First-principles data

CH₃C(CH₂)CH₂ on the mixed aluminum/scandium-terminated Al₃Sc (111) surface by rev-vdW-DF2 -> shortest interfacial C–Al bond, adsorbate C to surface Al 2.26 Å, shortest interfacial C–Sc bond, adsorbate C to surface Sc 2.53 Å, maximum C–C bond distance in the adsorbate 1.51 Å
gas-phase reaction CCl → C + Cl by a collision-limit estimate on r²SCAN-D4//PBE0-D3(BJ) (remark: not checked against measurements) -> log10 of the upper limit to the high-pressure-limit rate constant (s⁻¹) at 200 °C -31.0, log10 of the upper limit to the high-pressure-limit rate constant (s⁻¹) at 300 °C -22.9, log10 of the upper limit to the high-pressure-limit rate constant (s⁻¹) at 400 °C -17.2
F at the coincidence interface of Rh(111) with Ti-terminated TiN(111), one solute atom per 1.00 nm², matched at 16:13 surface cells, rotated by 13.9°, TiN strained by -0.4% and -0.4% by PBEsol (remark: the same calculation in r2SCAN missed its lab check; an idealized interface, with no sites tried inside the TiN; the conductor would break within itself first) -> solute-induced change in the work of separation per solute atom in the Rice-Wang model, solute on the Rh side after fracture (negative = embrittling) -1.65 eV
intermediate in the aqueous cleavage of the Si-C bond of SiF3-CH2SiH3 (a cluster model of SiC or SiCO) by HF, 3 further explicit waters, etchant at 1 mol/L, associative path; at this point: adduct by B3LYP-D4/C-PCM -> Si–C(leaving group) distance 1.858 Å
bare Cu(111) surface, reaction Hf(NMe2)4 → C8H23HfN4* + H* (by C-H scission; Hf(NMe2)4 = tetrakis(dimethylamido)hafnium) at a full inhibitor layer of diethyl sulfide (bound by Et2S → C4H9S* + ½ H2; 2.7 per nm²), surface cell area 1.48 nm², p = 10 Pa by transition-state theory on rev-vdW-DF2//r²SCAN+rVV10 (remark: not checked against measurements; a product has no bond to the surface, and might desorb; assumes that the H is carried off; the inhibitors move aside, over an unknown barrier; with estimated vibrations) -> base-10 logarithm of the per-site net rate in s⁻¹ at 150 °C, assuming no competing reactions -18.6, base-10 logarithm of the per-site net rate in s⁻¹ at 250 °C, assuming no competing reactions -16.1, base-10 logarithm of the per-site net rate in s⁻¹ at 350 °C, assuming no competing reactions -14.4
interstitially incorporated Co in amorphous GeSe₂, charge state 0, ground-state site in each structural model, averaged over models by r2SCAN (remark: not checked against measurements; a learned potential made the glass; the guest binds to a flaw of the glass in some cells) -> E_sol vs. bulk Co -0.39 eV, solution energy relative to a free Co atom -5.01 eV
β-Si₃N₄(0001) with mixed NH₂ (6.0 per nm²) and NH (6.0 per nm²) termination, reaction N-Ta(NMe2)4* + NH3 → N-Ta(NH2)(NMe2)3* + HNMe2 (co-reactant's ligand exchange; following N-H* + Ta(NMe2)5 → N-Ta(NMe2)4* + HNMe2; the grafted Ta is bonded to one NH of the surface), cell cross-section 1.50 nm² parallel to the surface by transition-state theory on rev-vdW-DF2//r²SCAN+rVV10 (remark: r2SCAN+rVV10 missed its lab check on barriers) -> log10 r (r in s⁻¹ per free site), from the gas phase at 1 Torr and 100 °C -6.5, log10 r (r in s⁻¹ per free site), from the gas phase at 1 Torr and 200 °C -4.8, log10 r (r in s⁻¹ per free site), from the gas phase at 1 Torr and 300 °C -3.6, log10 r (r in s⁻¹ per free site), from the gas phase at 1 Torr and 400 °C -2.8, log10 k (s⁻¹) for barrier crossing from the adsorbed state, 100 °C 0.0, log10 k (s⁻¹) for barrier crossing from the adsorbed state, 200 °C 2.3
fluorinated wurtzite-type ZnO(101̄0) (restructured, F-bearing) after a surface HF uptake of 4.5 molecules/nm², simulation cell with a 1.34 nm² cross-section parallel to the surface by HSE06//r²SCAN+rVV10 (remark: a rebuilt layer, which a real surface needn't reach) -> vacuum level shift relative to the unmodified surface, referenced to the electrostatic potential deep in the slab -0.53 eV
C + Cs system (two neutral atoms in free space), minimum-energy electronic state among those found by scalar-relativistic r²SCAN -> energy of the HOMO with the atoms 1 Å apart -4.54 eV, energy of the HOMO with the atoms 1.1 Å apart -4.38 eV, energy of the HOMO with the atoms 1.2 Å apart -4.25 eV, energy of the HOMO with the atoms 1.3 Å apart -4.10 eV, energy of the HOMO with the atoms 1.4 Å apart -3.91 eV, energy of the HOMO with the atoms 1.5 Å apart -3.71 eV
α-aluminium oxide in R3̄c, #167, P_Al, total magnetic moment 1 μB for q = -3 and 0 μB for q = -4 by DD-r²SCAN (remark: one charge is never the lowest (negative U); an unsure charge correction; such barriers missed their lab check, and real ones can be far lower) -> classical barrier for electron capture at charge state -3 (configuration-coordinate diagram) 0.00 eV, Marcus electron-capture barrier, q = -3 0.00 eV
reaction Cu(acac)2* → Cu(acac)* + acac* on Al-terminated θ-CuAl2(001), acac: acetylacetonate by rev-vdW-DF2 (remark: the saddle has no imaginary mode on a rigid slab; the surface itself rearranges; it probably has a faster way to split) -> Cu-O separation at the saddle point for the dissociating bond 2.38 Å, net adsorbate charge at the transition state from Bader analysis -3.60 e, ZPE correction to the forward barrier 0.00 eV
one F atom replacing one O atom in amorphous In-Ga oxide (In:Ga atomic ratio 1:5), charge -1, as a fluoride ion, with two electrons trapped near it, with F bonded to Ga at 1.97 Å, Ga at 2.00 Å by r2SCAN (remark: a learned potential made the glass; the ion has left its site, so it's more like an interstitial near a neutral vacancy) -> highest harmonic vibrational frequency of the defect atoms (host fixed) 435 1/cm, atoms-in-molecules (AIM) charge on that fluorine atom -0.80 e
zinc-blende SiC (3C, F-43m) with 6.25% P substitution on the Si sublattice (3.0×10²¹ dopants/cm³), neutral dopants arranged periodically, fixed undoped r2SCAN cell, without spin-orbit interaction by HSE06 on r²SCAN geometries (remark: not checked against measurements) -> Fermi level position with respect to the conduction band edge (EF − Ec) 0.986 eV
formation of [Cr(C₆H₅N₃)(H₂O)₅]³⁺ from [Cr(H₂O)₆]³⁺ and C₆H₅N₃ in water with loss of H₂O, ligand, in any protonation state: benzotriazole by ωB97M-V/SMD//B3LYP-D4 with no outer waters (remark: this method missed its lab check; the method's mean absolute error on like measurements is 8.1 log units) -> base-10 logarithm of the binding constant K at 25 °C 1.0, standard molar Gibbs energy of reaction at 25 °C -6.0 kJ mol⁻¹
cassiterite (stannic oxide), B_Sn, chemical potentials referenced to the elemental phases by HSE06 (remark: not checked against measurements) -> midgap formation energy 3.02 eV, equilibrium charge state for a mid-gap Fermi level -1 e, formation energy (charge +3, Fermi level at VBM) -0.04 eV, formation energy (charge +2, Fermi level at VBM) 0.60 eV, formation energy (charge 0, Fermi level at VBM) 3.05 eV, formation energy (charge -1, Fermi level at VBM) 4.45 eV
gallium(III) nitride, Hg_Ga, ground-state configuration in each charge state by HSE06 (remark: not checked against measurements) -> V_rel (q = -1, EF = VBM) 9.9 Å^3, Ω_rel for q = -1 with EF at the conduction-band minimum 3.8 Å^3, strain derivative of the defect formation energy, dE_f/dε, for biaxial tension in the (001) plane, q = -1, EF at the VBM -155 meV/%, strain derivative of the defect formation energy under uniaxial tension along [100], charge state -1, Fermi level at the VBM -53 meV/%
the gas-phase dissociation WCl5(NHMe)⁻ → WCl5 + NHMe⁻ by ωB97M-V//ωB97X-D3(BJ) (remark: not checked against measurements; far from the other functionals) -> dissociation energy at 0 K 5.60 eV
the reaction SiBrCl2* → SiCl2* + Br* on Si-terminated Mo5Si3(110) by harmonic transition-state theory on optB88-vdW//rev-vdW-DF2 (remark: the same calculation in rev-vdW-DF2 missed its lab check on barriers) -> log10 kf(200 °C) in s⁻¹ 10.6, log10 kf(300 °C) in s⁻¹ 11.0, log10 kf(400 °C) in s⁻¹ 11.2, log10 of the site-normalized backward rate constant in s⁻¹ at unit coverages, 300 °C 2.0
product complex of the gas-phase silylation Ir(MeCp)(cod) + SiH4 → Ir(SiH3)(cod) + MeCpH, singlet; MeCpH: 1-methylcyclopentadiene, cod: 1,5-cyclooctadiene by ωB97X-D3(BJ) -> relative entropy at 298 K and 1 bar (vs. separated reactants) -167.3 J/(mol K), overall charge on the first reactant's atoms by Hirshfeld (stockholder) partitioning 0.12 e
NH₂ adsorbed on the Ru(0001) surface with 2.5 preadsorbed acetylacetonate ligands per nm², 1.59 nm² cell, acac: acetylacetonate by optB88-vdW//rev-vdW-DF2 (remark: the same calculation in rev-vdW-DF2 missed its lab check on clean surfaces; the clean surface's cell may differ in width) -> adsorption energy relative to that on the clean surface (positive = destabilized) 0.00 eV
the gas-phase dissociative ionization e⁻ + Si(GeH3)Cl3 → SiCl3 + GeH3⁺ + 2 e⁻ by CCSD(T)//ωB97X-D3(BJ) (remark: not checked against measurements) -> thermochemical threshold Eth(0 K) 11.17 eV
polar orthorhombic (Pca21) Hf0.5Zr0.5O2 with Sc on 6.25% of the cation sites and compensating vacancies on 1.56% of the O sites, clamped to the polar phase's (001) plane at -1% biaxial strain, in its own lowest orientation, one quasi-random Hf15Zr15Sc2O63 cell by r2SCAN (remark: not checked against measurements) -> shortest edge length of the pseudo-cubic unit cell 5.000 Å, intermediate edge length of the pseudocubic cell 5.120 Å, largest of the three pseudocubic cell lengths 5.204 Å
alpha-cristobalite SiO₂ (101) surface, single silanol coverage 4.9 /nm², reaction O-MoCl4* + AlMe3 → O-MoMeCl3* + AlMe2Cl (ligand swap with a co-reactant; following O-H* + MoCl5 → O-MoCl4* + HCl; the grafted Mo is bonded to one O of the surface), cell cross-section 1.63 nm² parallel to the surface by RPBE//r²SCAN+rVV10 (remark: not checked against measurements; no saddle was found; the barrier from the intact adsorbed state is unknown) -> overall activation energy, largest rise from any state to a later one, with desorption included 0.00 eV
amorphous 4:2:3 indium-gallium-zinc oxide, Ga atom (bonded to 4 O; 3.18 Å from the defect) at an O vacancy holding two H (charge 0; as two H on metals; the missing O was bonded to 3 In and 1 Zn; nearest metals Zn at 2.1 Å, In at 2.2 Å, In at 2.3 Å, In at 2.5 Å and Zn at 3.1 Å) by r2SCAN (remark: not checked against measurements; a learned potential made the glass; with the core hole its sign may differ) -> initial-state contribution to the Ga 1s binding energy shift from the average over Ga atoms in the defect-free film 0.23 eV, initial-state Ga 1s core-level binding energy shift relative to the same atom in the defect-free structure -0.03 eV
the reaction TaI5* + AlI2* → TaI4* + AlI3* on Al-terminated Al3Ta(110) by harmonic transition-state theory on RPBE//rev-vdW-DF2 -> log₁₀(k1/s⁻¹), forward step, per site with θ = 1 for each adsorbed reactant, T = 200 °C 9.7, log₁₀(k1/s⁻¹), forward step, per site with θ = 1 for each adsorbed reactant, T = 300 °C 10.2, log₁₀(k1/s⁻¹), forward step, per site with θ = 1 for each adsorbed reactant, T = 400 °C 10.5, log10 of the site-normalized backward rate constant in s⁻¹ at unit coverages, 300 °C -2.8
a-HfO₂ with 6.7 F/nm², ligand transfer F* + Zn(C2H5)2 → C2H5* + ZnF(C2H5), which hands C2H5 to a top Hf atom (originally bonded to 5 F and 1 O), simulation cell with a 1.19 nm² cross-section parallel to the surface by ωB97M-V//r²SCAN+rVV10 (remark: r2SCAN+rVV10 missed its lab check on barriers; a higher saddle may lie on the way; one patch of a glass that a learned potential made; the barrier may be largely the molecule's release from another site; the surface is metastable, as it has a lower form) -> reaction barrier with respect to the adsorbed reactant 1.11 eV, transition-state energy relative to the separated reactants -0.04 eV, reverse activation energy from the adsorbed products 0.20 eV, overall energy barrier, desorption included (largest energy rise from any state to any later state) 2.18 eV
niobium arsenide in I4₁md, #109, free-standing (100) slab, 0.52 nm thick,, 3-atomic-layer film with current flowing along [001] at 300 K by RPBE on rescaled r²SCAN geometries (remark: not checked against measurements; very sensitive to the Fermi level) -> ballistic conductance per unit width for a Fermi level shift of -0.2 eV 1.38 G₀/nm, ballistic conductance per unit width for a Fermi level shift of -0.1 eV 1.73 G₀/nm, ballistic conductance per unit width for a Fermi level shift of +0.1 eV 1.42 G₀/nm, ballistic conductance per unit width for a Fermi level shift of +0.2 eV 1.57 G₀/nm
Ce-doped polar orthorhombic (Pca2_1) ZrO₂ with Ce on 6.25% of cation sites, the dopants filling adjacent cation planes normal to the polar phase's c axis in turn, fully relaxed (zero stress), Zr₃₀Ce₂O₆₄ supercell, single ferroelectric domain, Voigt axes 1 ∥ long lattice vector and 3 ∥ P counted from fluorite by LDA (remark: not checked against measurements) -> elastic constant C44 84 GPa, elastic constant C55 87 GPa, elastic constant C66 123 GPa
amorphous InGaZnO4, O atom (neighbours Zn at 1.89 Å (which has 4 O), Zn at 1.91 Å (3 O), In at 2.07 Å (5 O); 2.46 Å from the defect) at an O vacancy (charge 0; the missing O was bonded to 1 In, 1 Ga and 1 Zn; nearest metals In at 1.4 Å, Ga at 1.6 Å, Zn at 2.3 Å, Zn at 2.8 Å and Zn at 3.0 Å) by LAK ΔSCF on r²SCAN geometries (remark: not checked against measurements; a learned potential made the glass) -> EB(O 1s) − ⟨EB(O 1s, defect-free film)⟩ -0.19 eV
4H-SiC(0001̄) that is otherwise covered with H, reaction SiH3CH3(g) → SiH2CH3* + H* (dissociative adsorption) at two neighbouring top atoms (bare C and bare C), cell cross-section 0.98 nm² parallel to the surface by HSE06-D3(BJ)//r²SCAN+rVV10 (remark: not checked against measurements) -> E_ads of the unreacted molecule (negative = bound) -0.46 eV, E_rxn (product vs. separated reactants) -4.69 eV
gas-phase DEA channel IrI(CO)₂ + e⁻ → IrI(CO)⁻ + CO by B2GP-PLYP-D3(BJ)//ωB97X-D3(BJ) (remark: not checked against measurements) -> thermochemical threshold Eth(0 K) -0.71 eV
hydroxylated tetragonal SrTiO3(001), SrO-ended, with 3.3 OH that bridge two Sr and 3.3 lattice OH per nm², etch step *Sr + *OH + HF(g) + NH3(g) → *Sr-F + H2O(g) + NH3(g) (HF turning OH into H2O, with NH3 as the proton's relay, with its F going to Sr), simulation cell with a 1.21 nm² cross-section parallel to the surface by ωB97M-V//r²SCAN+rVV10 (remark: not checked against measurements; the surface is metastable, as it has a lower form) -> co-adsorption energy of both molecules before reaction (negative if bound) -1.36 eV, energy of the separated products relative to the separated reactants -0.78 eV, reaction energy before product desorption, relative to the separated reactants -2.06 eV, total desorption energy of both gaseous products 1.27 eV